HSE12s+SOC gives hafnium monoxide (No. 189) (ε = -3% along [11-20], all other strain components zero) a calculated lowest direct band-gap energy E<sub>dir</sub> of 0.475 eV.